Computed values

gaseous SiF(OMe)2, name: fluorodimethoxosilicon | binary-encounter-Bethe (BEB) theory on G0W0 levels//ωB97X-D3(BJ) (remark: not checked against measurements) | ⟨σ_ion v⟩ for Maxwellian electrons at kT_e = 2 eV 2.3e-16 m³/s | ⟨σ_ion v⟩ for Maxwellian electrons at kT_e = 3 eV 1.9e-15 m³/s | ⟨σ_ion v⟩ for Maxwellian electrons at kT_e = 5 eV 1.3e-14 m³/s | ⟨σ_ion v⟩ for Maxwellian electrons at kT_e = 10 eV 7.7e-14 m³/s
gaseous TaCl3(NEtMe), name: trichloro(ethylmethylamido)tantalum | binary-encounter-Bethe (BEB) theory on G0W0 levels//ωB97X-D3(BJ) (remark: not checked against measurements) | ⟨σ_ion v⟩ for Maxwellian electrons at kT_e = 2 eV 9e-16 m³/s | ⟨σ_ion v⟩ for Maxwellian electrons at kT_e = 3 eV 6.2e-15 m³/s | ⟨σ_ion v⟩ for Maxwellian electrons at kT_e = 5 eV 3.8e-14 m³/s | ⟨σ_ion v⟩ for Maxwellian electrons at kT_e = 10 eV 1.9e-13 m³/s
gaseous GaMe3(PMe3), name: trimethyl(trimethylphosphine)gallium | binary-encounter-Bethe (BEB) theory on G0W0 levels//ωB97X-D3(BJ) (remark: not checked against measurements) | ⟨σ_ion v⟩ for Maxwellian electrons at kT_e = 2 eV 8.7e-16 m³/s | ⟨σ_ion v⟩ for Maxwellian electrons at kT_e = 3 eV 6.4e-15 m³/s | ⟨σ_ion v⟩ for Maxwellian electrons at kT_e = 5 eV 3.9e-14 m³/s | ⟨σ_ion v⟩ for Maxwellian electrons at kT_e = 10 eV 2e-13 m³/s
gaseous SnMeI2, name: diiodo(methyl)tin | binary-encounter-Bethe (BEB) theory on G0W0 levels//ωB97X-D3(BJ) (remark: not checked against measurements) | ⟨σ_ion v⟩ for Maxwellian electrons at kT_e = 2 eV 1.2e-15 m³/s | ⟨σ_ion v⟩ for Maxwellian electrons at kT_e = 3 eV 8e-15 m³/s | ⟨σ_ion v⟩ for Maxwellian electrons at kT_e = 5 eV 4.2e-14 m³/s | ⟨σ_ion v⟩ for Maxwellian electrons at kT_e = 10 eV 1.8e-13 m³/s
gaseous Mo(PF3)3, name: tris(trifluorophosphine)molybdenum | binary-encounter-Bethe (BEB) theory on G0W0 levels//ωB97X-D3(BJ) (remark: not checked against measurements) | ⟨σ_ion v⟩ for Maxwellian electrons at kT_e = 2 eV 6.9e-16 m³/s | ⟨σ_ion v⟩ for Maxwellian electrons at kT_e = 3 eV 4.5e-15 m³/s | ⟨σ_ion v⟩ for Maxwellian electrons at kT_e = 5 eV 2.7e-14 m³/s | ⟨σ_ion v⟩ for Maxwellian electrons at kT_e = 10 eV 1.4e-13 m³/s
gaseous Ga(SiH3), name: (silyl)gallium | binary-encounter-Bethe (BEB) theory on G0W0 levels//ωB97X-D3(BJ) (remark: not checked against measurements) | ⟨σ_ion v⟩ for Maxwellian electrons at kT_e = 2 eV 8.7e-16 m³/s | ⟨σ_ion v⟩ for Maxwellian electrons at kT_e = 3 eV 4.7e-15 m³/s | ⟨σ_ion v⟩ for Maxwellian electrons at kT_e = 5 eV 2.2e-14 m³/s | ⟨σ_ion v⟩ for Maxwellian electrons at kT_e = 10 eV 8.7e-14 m³/s
gaseous Cr(CO)4(N2), name: tetracarbonyl(dinitrogen)chromium | binary-encounter-Bethe (BEB) theory on G0W0 levels//ωB97X-D3(BJ) (remark: not checked against measurements) | ⟨σ_ion v⟩ for Maxwellian electrons at kT_e = 2 eV 7.3e-16 m³/s | ⟨σ_ion v⟩ for Maxwellian electrons at kT_e = 3 eV 4.2e-15 m³/s | ⟨σ_ion v⟩ for Maxwellian electrons at kT_e = 5 eV 2.3e-14 m³/s | ⟨σ_ion v⟩ for Maxwellian electrons at kT_e = 10 eV 1.2e-13 m³/s
gaseous GeH(NMe2)2, name: bis(dimethylamido)hydridogermanium | binary-encounter-Bethe (BEB) theory on G0W0 levels//ωB97X-D3(BJ) (remark: not checked against measurements) | ⟨σ_ion v⟩ for Maxwellian electrons at kT_e = 2 eV 1.1e-15 m³/s | ⟨σ_ion v⟩ for Maxwellian electrons at kT_e = 3 eV 6.5e-15 m³/s | ⟨σ_ion v⟩ for Maxwellian electrons at kT_e = 5 eV 3.5e-14 m³/s | ⟨σ_ion v⟩ for Maxwellian electrons at kT_e = 10 eV 1.6e-13 m³/s
gaseous Cl2O, name: dichlorine monoxide | binary-encounter-Bethe (BEB) theory on G0W0 levels//ωB97X-D3(BJ) (remark: not checked against measurements) | ⟨σ_ion v⟩ for Maxwellian electrons at kT_e = 2 eV 1.2e-16 m³/s | ⟨σ_ion v⟩ for Maxwellian electrons at kT_e = 3 eV 1.2e-15 m³/s | ⟨σ_ion v⟩ for Maxwellian electrons at kT_e = 5 eV 9e-15 m³/s | ⟨σ_ion v⟩ for Maxwellian electrons at kT_e = 10 eV 5.1e-14 m³/s
gaseous ReO2Cl, name: chlorodioxorhenium | binary-encounter-Bethe (BEB) theory on G0W0 levels//ωB97X-D3(BJ) (remark: not checked against measurements) | ⟨σ_ion v⟩ for Maxwellian electrons at kT_e = 2 eV 1.9e-16 m³/s | ⟨σ_ion v⟩ for Maxwellian electrons at kT_e = 3 eV 1.7e-15 m³/s | ⟨σ_ion v⟩ for Maxwellian electrons at kT_e = 5 eV 1.2e-14 m³/s | ⟨σ_ion v⟩ for Maxwellian electrons at kT_e = 10 eV 6.8e-14 m³/s
gaseous Ga(tBu)2, name: bis(tert-butyl)gallium | binary-encounter-Bethe (BEB) theory on G0W0 levels//ωB97X-D3(BJ) (remark: not checked against measurements) | ⟨σ_ion v⟩ for Maxwellian electrons at kT_e = 2 eV 1.3e-15 m³/s | ⟨σ_ion v⟩ for Maxwellian electrons at kT_e = 3 eV 7.6e-15 m³/s | ⟨σ_ion v⟩ for Maxwellian electrons at kT_e = 5 eV 4.2e-14 m³/s | ⟨σ_ion v⟩ for Maxwellian electrons at kT_e = 10 eV 2e-13 m³/s
gaseous Fe(CO)4(N2), name: tetracarbonyl(dinitrogen)iron | binary-encounter-Bethe (BEB) theory on Hartree-Fock orbitals with an ωB97M-V threshold (remark: not checked against measurements; its ionization threshold is unsure) | ⟨σ_ion v⟩ for Maxwellian electrons at kT_e = 2 eV 4.1e-16 m³/s | ⟨σ_ion v⟩ for Maxwellian electrons at kT_e = 3 eV 2.4e-15 m³/s | ⟨σ_ion v⟩ for Maxwellian electrons at kT_e = 5 eV 1.4e-14 m³/s | ⟨σ_ion v⟩ for Maxwellian electrons at kT_e = 10 eV 7.9e-14 m³/s
gaseous GaCl(NEt2), name: chloro(diethylamido)gallium | binary-encounter-Bethe (BEB) theory on G0W0 levels//ωB97X-D3(BJ) (remark: not checked against measurements) | ⟨σ_ion v⟩ for Maxwellian electrons at kT_e = 2 eV 6.6e-16 m³/s | ⟨σ_ion v⟩ for Maxwellian electrons at kT_e = 3 eV 4.8e-15 m³/s | ⟨σ_ion v⟩ for Maxwellian electrons at kT_e = 5 eV 3e-14 m³/s | ⟨σ_ion v⟩ for Maxwellian electrons at kT_e = 10 eV 1.5e-13 m³/s
gaseous InF3(NCMe), name: (acetonitrile)trifluoroindium | binary-encounter-Bethe (BEB) theory on G0W0 levels//ωB97X-D3(BJ) (remark: not checked against measurements) | ⟨σ_ion v⟩ for Maxwellian electrons at kT_e = 2 eV 7.7e-17 m³/s | ⟨σ_ion v⟩ for Maxwellian electrons at kT_e = 3 eV 1e-15 m³/s | ⟨σ_ion v⟩ for Maxwellian electrons at kT_e = 5 eV 9.7e-15 m³/s | ⟨σ_ion v⟩ for Maxwellian electrons at kT_e = 10 eV 6.6e-14 m³/s
gaseous WHF3, name: trifluorohydridotungsten | binary-encounter-Bethe (BEB) theory on G0W0 levels//ωB97X-D3(BJ) (remark: not checked against measurements) | ⟨σ_ion v⟩ for Maxwellian electrons at kT_e = 2 eV 1.8e-16 m³/s | ⟨σ_ion v⟩ for Maxwellian electrons at kT_e = 3 eV 1.4e-15 m³/s | ⟨σ_ion v⟩ for Maxwellian electrons at kT_e = 5 eV 9e-15 m³/s | ⟨σ_ion v⟩ for Maxwellian electrons at kT_e = 10 eV 5.1e-14 m³/s
gaseous PH2(SiMe3), name: (trimethylsilyl)phosphine | binary-encounter-Bethe (BEB) theory on G0W0 levels//ωB97X-D3(BJ) (remark: not checked against measurements) | ⟨σ_ion v⟩ for Maxwellian electrons at kT_e = 2 eV 5.1e-16 m³/s | ⟨σ_ion v⟩ for Maxwellian electrons at kT_e = 3 eV 4.1e-15 m³/s | ⟨σ_ion v⟩ for Maxwellian electrons at kT_e = 5 eV 2.7e-14 m³/s | ⟨σ_ion v⟩ for Maxwellian electrons at kT_e = 10 eV 1.3e-13 m³/s
gaseous NbBr3, name: niobium tribromide | binary-encounter-Bethe (BEB) theory on G0W0 levels//ωB97X-D3(BJ) (remark: not checked against measurements) | ⟨σ_ion v⟩ for Maxwellian electrons at kT_e = 2 eV 7.2e-16 m³/s | ⟨σ_ion v⟩ for Maxwellian electrons at kT_e = 3 eV 5.5e-15 m³/s | ⟨σ_ion v⟩ for Maxwellian electrons at kT_e = 5 eV 3.2e-14 m³/s | ⟨σ_ion v⟩ for Maxwellian electrons at kT_e = 10 eV 1.5e-13 m³/s
gaseous Pt(CO)4, name: tetracarbonylplatinum | binary-encounter-Bethe (BEB) theory on G0W0 levels//ωB97X-D3(BJ) (remark: not checked against measurements) | ⟨σ_ion v⟩ for Maxwellian electrons at kT_e = 2 eV 5.2e-16 m³/s | ⟨σ_ion v⟩ for Maxwellian electrons at kT_e = 3 eV 3.6e-15 m³/s | ⟨σ_ion v⟩ for Maxwellian electrons at kT_e = 5 eV 2.2e-14 m³/s | ⟨σ_ion v⟩ for Maxwellian electrons at kT_e = 10 eV 1.1e-13 m³/s
gaseous CHF2Br, name: bromodifluoromethane | binary-encounter-Bethe (BEB) theory on G0W0 levels//ωB97X-D3(BJ) (remark: not checked against measurements) | ⟨σ_ion v⟩ for Maxwellian electrons at kT_e = 2 eV 1.2e-16 m³/s | ⟨σ_ion v⟩ for Maxwellian electrons at kT_e = 3 eV 1.2e-15 m³/s | ⟨σ_ion v⟩ for Maxwellian electrons at kT_e = 5 eV 8.5e-15 m³/s | ⟨σ_ion v⟩ for Maxwellian electrons at kT_e = 10 eV 4.9e-14 m³/s
gaseous InBr, name: indium monobromide | binary-encounter-Bethe (BEB) theory on G0W0 levels//ωB97X-D3(BJ) (remark: not checked against measurements) | ⟨σ_ion v⟩ for Maxwellian electrons at kT_e = 2 eV 5.6e-16 m³/s | ⟨σ_ion v⟩ for Maxwellian electrons at kT_e = 3 eV 3.8e-15 m³/s | ⟨σ_ion v⟩ for Maxwellian electrons at kT_e = 5 eV 2e-14 m³/s | ⟨σ_ion v⟩ for Maxwellian electrons at kT_e = 10 eV 8.3e-14 m³/s
gaseous BCl3(NHMe2), name: trichloro(dimethylamine)boron | binary-encounter-Bethe (BEB) theory on G0W0 levels//ωB97X-D3(BJ) (remark: not checked against measurements) | ⟨σ_ion v⟩ for Maxwellian electrons at kT_e = 2 eV 4.3e-16 m³/s | ⟨σ_ion v⟩ for Maxwellian electrons at kT_e = 3 eV 3.9e-15 m³/s | ⟨σ_ion v⟩ for Maxwellian electrons at kT_e = 5 eV 2.7e-14 m³/s | ⟨σ_ion v⟩ for Maxwellian electrons at kT_e = 10 eV 1.4e-13 m³/s
gaseous Pd(OH)(dmap), name: (1-dimethylamino-2-propoxo)(hydroxo)palladium | binary-encounter-Bethe (BEB) theory on Hartree-Fock orbitals with an ωB97M-V threshold (remark: not checked against measurements) | ⟨σ_ion v⟩ for Maxwellian electrons at kT_e = 2 eV 5e-16 m³/s | ⟨σ_ion v⟩ for Maxwellian electrons at kT_e = 3 eV 3.8e-15 m³/s | ⟨σ_ion v⟩ for Maxwellian electrons at kT_e = 5 eV 2.5e-14 m³/s | ⟨σ_ion v⟩ for Maxwellian electrons at kT_e = 10 eV 1.4e-13 m³/s
gaseous Mo(EtCp)2, name: bis(ethylcyclopentadienyl)molybdenum | binary-encounter-Bethe (BEB) theory on G0W0 levels//ωB97X-D3(BJ) (remark: not checked against measurements) | ⟨σ_ion v⟩ for Maxwellian electrons at kT_e = 2 eV 3.8e-15 m³/s | ⟨σ_ion v⟩ for Maxwellian electrons at kT_e = 3 eV 1.9e-14 m³/s | ⟨σ_ion v⟩ for Maxwellian electrons at kT_e = 5 eV 8.6e-14 m³/s | ⟨σ_ion v⟩ for Maxwellian electrons at kT_e = 10 eV 3.6e-13 m³/s
gaseous LuCl2, name: lutetium dichloride | binary-encounter-Bethe (BEB) theory on G0W0 levels//ωB97X-D3(BJ) (remark: not checked against measurements) | ⟨σ_ion v⟩ for Maxwellian electrons at kT_e = 2 eV 5.7e-16 m³/s | ⟨σ_ion v⟩ for Maxwellian electrons at kT_e = 3 eV 3.6e-15 m³/s | ⟨σ_ion v⟩ for Maxwellian electrons at kT_e = 5 eV 2e-14 m³/s | ⟨σ_ion v⟩ for Maxwellian electrons at kT_e = 10 eV 9.1e-14 m³/s